First-principles data

r²SCAN+D3(BJ) run on Ga4TeSe3 (P3m1) finished: electron effective mass m* = 0.12 m₀
GFN1-xTB (tight binding) run on SiC (P63mc), +1% biaxial strain in the (0001) plane finished: electron effective mass m* = 0.57 m₀; vs measured: unstrained SiC (phase not stated): electron mass = 0.6 m_e (mean value)
mBJ run on In2GaAlS5O (Cm), -3.6% uniaxial strain along [010], other dimensions held finished: electron effective mass m* = 0.26 m₀
DFT-PBEsol run on monoclinic Ti3GeO8 (Cm, No. 8), +3% (100) biaxial strain, out-of-plane dimension fixed finished: electron effective mass m* = 0.89 m₀
DFT (LDA) run on tetragonal Ca2AlTaO6 (I4/m, No. 87), under 16 GPa pressure finished: electron effective mass m* = 1.26 m₀
rev-vdW-DF2 run on InGa3S4 (P3m1), on the lattice of InGa3Se4 finished: electron effective mass m* = 0.15 m₀
DFT-PBE run on cubic In3AlP4 (P-43m, No. 215) finished: electron effective mass m* = 0.10 m₀
r²SCAN+D3(BJ) run on trigonal HfZrS4 (P3m1, No. 156) finished: electron effective mass m* = 0.72 m₀
DFT-PBEsol run on GaBO2S (Ima2), +3.6% shear strain between [010] and [001] finished: electron effective mass m* = 0.35 m₀
RPBE run on Mg2C2O3S3 (C2) finished: electron effective mass m* = 2.51 m₀
SCAN run on monoclinic ScInAlN3 (Cm, No. 8) finished: electron effective mass m* = 0.32 m₀
DFT-PBEsol run on tetragonal Ba2TiSnO6 (P4/mmm, No. 123), biaxial ε∥ = -1%, (110) plane finished: electron effective mass m* = 0.40 m₀
DFT-PBEsol run on trigonal Ga3P2As (P3m1, No. 156), biaxial ε∥ = +0.8%, (0001) plane finished: electron effective mass m* = 0.18 m₀
DFT-PBEsol run on BiSi2NbO8 (I-4m2), +2.25% uniaxial strain along [001], other dimensions held finished: electron effective mass m* = 1.28 m₀
PBE+D3 run on hexagonal LiCuS (P6_3/mmc, No. 194) finished: electron effective mass m* = 0.17 m₀
TPSS run on tetragonal MgZnO2 (P4/mmm, No. 123) finished: electron effective mass m* = 0.26 m₀
optB88-vdW run on monoclinic SnPtS2Se2 (P2/m, No. 10) (remark: doubtful) finished: electron effective mass m* = 0.78 m₀
r²SCAN+rVV10 run on orthorhombic SnO (Pmn2_1, No. 31), biaxial ε∥ = -2%, (010) plane finished: electron effective mass m* = 0.32 m₀
GFN1-xTB (tight binding) run on SnSi3C4 (Amm2) finished: electron effective mass m* = 0.42 m₀
PBE+D3 run on α-NaAlO2 (R-3m, No. 166) finished: electron effective mass m* = 0.38 m₀
DFT-PBE run on nitratine (NaNO3), -1% uniaxial deformation along [11-20] finished: electron effective mass m* = 2.44 m₀
DFT-PBEsol run on GeC (P3m1) finished: electron effective mass m* = 0.42 m₀
DFT-PBE run on AlSb (F-43m), +3% biaxial strain in the (111) plane finished: electron effective mass m* = 0.16 m₀; vs measured: unstrained AlSb (zincblende, F-43m): electron mass = 0.29 m_e (conductivity)
vdW-DF2 run on trigonal PbZnSSe (P3m1, No. 156), -0.75% uniaxial deformation along [1-100] (remark: doubtful: the gap is so narrow that the bands may be inverted) finished: electron effective mass m* = 0.12 m₀
DFT (LDA) run on Si2GeN4 (P21/m), -1% uniaxial strain along [100] (remark: doubtful) finished: electron effective mass m* = 0.50 m₀
SCAN run on rhombohedral CdAl4As4S (R3m, No. 160) finished: electron effective mass m* = 0.34 m₀
rev-vdW-DF2 run on SnGeSe2, 2D slab finished: electron effective mass m* = 0.21 m₀
DFT-PBE run on Rb2MoO4 (C2/m), +2.25% uniaxial strain along [100], other dimensions held (remark: doubtful) finished: electron effective mass m* = 2.14 m₀
DFT-PBEsol run on α-quartz-type FePO4 (P3_121, No. 152), biaxial ε∥ = -1.5%, (11-20) plane (remark: not the ground state; doubtful) finished: electron effective mass m* = 8.45 m₀
mBJ run on anhydrite (CaSO4), -1.6% uniaxial deformation along [100] finished: electron effective mass m* = 2.48 m₀
DFT-PBEsol run on monoclinic Ga3PAsSb (Cm, No. 8) finished: electron effective mass m* = 0.04 m₀
r²SCAN+rVV10 run on tetragonal NaLuBiI (P4/mmm, No. 123) (remark: doubtful: the gap is so narrow that the bands may be inverted) finished: electron effective mass m* = 0.05 m₀